Calculated properties

## In₃Ga₅P₈ (No. 6)
PBEsol results
harmonic mean of the directional hole effective masses: 0.218 m₀

## MgZnSiGeO₆ (No. 146), -0.5% uniaxial strain along [0001]
PBE results
harmonic mean of the directional hole effective masses: 2.843 m₀
E_strain: 0.251 meV/atom
uniaxial stress (tension positive): -1.291 GPa

## HfZrO4 (P21/m), +2% biaxial strain in the (001) plane
PBE results
harmonic mean of the directional hole effective masses: 1.206 m₀

## cubic AlP, +0.8% biaxial strain in the (111) plane
PBEsol results
harmonic mean of the directional hole effective masses: 0.341 m₀
E_strain: 1.504 meV/atom
mean biaxial stress (tension positive): 1.457 GPa

## TiSiC₂ (No. 156)
PBE results
harmonic mean of the directional hole effective masses: 1.736 m₀

## SrHfO₃ (No. 221), at 20 GPa
r2SCAN results
remark: doubtful
harmonic mean of the directional hole effective masses: 1.165 m₀

## YAlN2 (P-6m2)
r2SCAN results
harmonic mean of the directional hole effective masses: 0.291 m₀
Hill shear modulus: 51.86 GPa
Hill-averaged Young's modulus: 140.0 GPa
elastic stiffness constant C11: 200.7 GPa
elastic stiffness constant C12: 174.6 GPa

## RbPb₂I₅ (No. 140), at 2 GPa
PBEsol results
remark: doubtful
harmonic mean of the directional hole effective masses: 0.915 m₀

## ScNbO₄ (No. 115)
GLLB-SC results
harmonic mean of the directional hole effective masses: 1.353 m₀

## KBiHf₂O₆ (No. 38), +1.6% biaxial strain in the (001) plane
PBE results
harmonic mean of the directional hole effective masses: 1.832 m₀
mean biaxial stress (tension positive): 4.445 GPa

## CSi₃O₈ (No. 12)
r2SCAN results
harmonic mean of the directional hole effective masses: 1.475 m₀

## PbTi₂SnO₆ (No. 123)
mBJ results
harmonic mean of the directional hole effective masses: 0.504 m₀